First-principles data

When AlH2(N(CH3)3) adsorbed on Al-terminated γ-TiAl(110) is calculated with rev-vdW-DF2, the net atoms-in-molecules (AIM) charge of the adsorbate is -0.72 e, the work function shift on adsorption at 1 adsorbate per 1.37 nm² is -1.16 eV and the highest harmonic vibrational frequency of the adsorbate is 3049 cm-1.

When N₂H₄ on the bare iridium (111) surface (molecular adsorption, coverage 0.98 nm⁻²) is calculated with r2SCAN+rVV10, the net QTAIM charge of the adsorbate is 0.31 e and the Φ(with adsorbate) − Φ(without adsorbate) is -1.70 eV.

We ran rev-vdW-DF2 on Ru(cyclo[CH2CHCHCHCHCH])(CO)3 adsorbed on Al-terminated RuAl(100) (remark: some starts fell apart, so it may be short-lived) and found that its net atoms-in-molecules (AIM) charge of the adsorbate is -2.60 e, its work function shift on adsorption at 1 adsorbate per 1.61 nm² is 0.83 eV and its highest harmonic vibrational frequency of the adsorbate is 3064 cm-1.

When MoF6 adsorbed on 4H-SiC(0001), with one OH on each top Si atom (coverage 1.02 per nm², intact) is calculated with r2SCAN+rVV10 (remark: the gap nearly closes, so it's sensitive to the cell and method; an idealized termination), the net QTAIM charge of the adsorbate is -0.11 e and the vacuum energy level shift on adsorption is 0.42 eV.

When Zr(NMe2)4 adsorbed on hydroxylated α-Al2O3(0001), with 15.3 bridging OH per nm² (molecular adsorption, coverage 0.73 nm⁻²) is calculated with r2SCAN+rVV10, the net QTAIM charge of the adsorbate is 0.12 e and the vacuum energy level shift on adsorption is 0.30 eV.

When CH₃CCHC(CH₃)O adsorbed on the Al/Rh-terminated RhAl(110) surface is calculated with rev-vdW-DF2, the net atoms-in-molecules (AIM) charge of the adsorbate is -0.92 e, the work function shift on adsorption at 1 adsorbate per 1.01 nm² is -0.89 eV and the highest harmonic vibrational frequency of the adsorbate is 3047 cm-1.

When BC adsorbed on Si-terminated MnP-type RhSi(011) (axes b < a < c) is calculated with rev-vdW-DF2, the net atoms-in-molecules (AIM) charge of the adsorbate is -1.72 e, the work function shift on adsorption at 1 adsorbate per 1.58 nm² is 0.11 eV and the highest harmonic vibrational frequency of the adsorbate is 1494 cm-1.

We ran r2SCAN+rVV10 on SiCl₄ over a complete fcc-hollow H adlayer on Ru(0001) (molecular adsorption, coverage 0.99 nm⁻²) and found that its net QTAIM charge of the adsorbate is -0.01 e and its Φ(with adsorbate) − Φ(without adsorbate) is -0.10 eV.